Computed values

r²SCAN gives MnCeON [Pmc2_1] a NN Mn–N separation of 1.99 angstrom, a NN Mn–O separation of 2.02 angstrom and a NN Ce–O separation of 2.30 angstrom.

r²SCAN gives K3NaCu2P2 [Pm] a NN Cu–P separation of 2.22 angstrom, a NN Na–P separation of 3.07 angstrom, a NN K–P separation of 3.22 angstrom, a shortest K–K distance of 3.25 angstrom and a NN K–Na separation of 3.26 angstrom.

r²SCAN gives Sc3PdGa5 [P-62m] a shortest Ga–Ga distance of 2.55 angstrom, a NN Pd–Ga separation of 2.62 angstrom and a NN Sc–Pd separation of 2.81 angstrom.

r2SCAN+rVV10 predicts that LiNa2AsBr6 [R3] has a NN As–Br separation of 2.65 angstrom, a NN Li–Br separation of 2.66 angstrom and a NN Na–Br separation of 2.87 angstrom.

r2SCAN+rVV10 gives C4H4Br2N2 [P-1] a NN C–H separation of 1.08 angstrom, a NN C–N separation of 1.32 angstrom and a NN C–Br separation of 1.85 angstrom.

r²SCAN gives NiMg2Si [P6_3/mmc] a NN Ni–Si separation of 2.36 angstrom and a NN Mg–Ni separation of 2.74 angstrom.

r2SCAN+U predicts that Ta2CrO6 [C2/m] has a NN Ta–O separation of 1.81 angstrom and a NN Cr–O separation of 2.02 angstrom.

r²SCAN predicts that Ti6GeTe2 [P-62m] has a NN Ti–Ge separation of 2.53 angstrom and a NN Ti–Te separation of 2.75 angstrom.

r²SCAN gives AlGa2La8 [Immm] a shortest La–La distance of 2.96 angstrom, a NN La–Ga separation of 3.27 angstrom and a NN La–Al separation of 3.34 angstrom.

r²SCAN gives Cu3S2 [Cm] a NN Cu–S separation of 2.23 angstrom.

r2SCAN+rVV10 predicts that Tl2KCs2Br7 [I4/mmm] has a NN Tl–Br separation of 2.84 angstrom, a NN Cs–Br separation of 3.55 angstrom and a NN K–Br separation of 3.95 angstrom.

r²SCAN predicts that In2Ir2CoFeHf2 [P-4m2] has a NN Co–In separation of 2.77 angstrom, a NN Hf–Co separation of 2.77 angstrom, a NN Hf–Ir separation of 2.77 angstrom, a NN Ir–In separation of 2.77 angstrom and a NN Fe–In separation of 2.78 angstrom.

r²SCAN predicts that V2CaCs3O8 [C2/m] has a NN V–O separation of 1.69 angstrom, a NN Ca–O separation of 2.36 angstrom and a NN Cs–O separation of 2.94 angstrom.

r2SCAN+rVV10 predicts that C5H5NO3SZn [P2_1/c] has a NN H–C separation of 1.08 angstrom, a NN N–C separation of 1.34 angstrom, a NN O–S separation of 1.53 angstrom and a NN Zn–O separation of 1.93 angstrom.

r2SCAN+rVV10 predicts that BiSn2In [P4/mmm] has a shortest Sn–Sn distance of 3.28 angstrom, a NN In–Sn separation of 3.29 angstrom and a NN Sn–Bi separation of 3.35 angstrom.

r²SCAN predicts that SnAl2Ti5 [I4/mmm] has a NN Ti–Al separation of 2.81 angstrom and a NN Ti–Sn separation of 2.86 angstrom.

r²SCAN predicts that MnHfSi [Pnma] has a NN Mn–Si separation of 2.44 angstrom and a NN Hf–Si separation of 2.72 angstrom.

r²SCAN predicts that In2Pd3Sr [P6_3/mmc] has a NN Pd–In separation of 2.70 angstrom and a NN Sr–Pd separation of 3.25 angstrom.

r2SCAN+rVV10 predicts that NpSe2Br2 [C2/m] has a shortest Se–Se distance of 2.32 angstrom and a NN Np–Br separation of 2.87 angstrom.

r²SCAN predicts that PbCuHo [P6_3mc] has a NN Cu–Pb separation of 2.73 angstrom and a NN Ho–Cu separation of 2.90 angstrom.

r2SCAN+rVV10 gives TlFr3As [Cmcm] a NN Tl–As separation of 2.78 angstrom and a NN Fr–As separation of 3.68 angstrom.

r²SCAN gives AlCu2YGe [I4mm] a NN Cu–Al separation of 2.41 angstrom, a NN Cu–Ge separation of 2.43 angstrom and a NN Y–Ge separation of 3.11 angstrom.

r2SCAN+rVV10 gives SnHg2Cs3Br9 [P-3m1] a NN Hg–Br separation of 2.77 angstrom, a NN Sn–Br separation of 2.82 angstrom and a NN Cs–Br separation of 3.92 angstrom.

r2SCAN+rVV10 gives MnCsP [P4/nmm] a NN Mn–P separation of 2.49 angstrom and a NN Cs–P separation of 3.47 angstrom.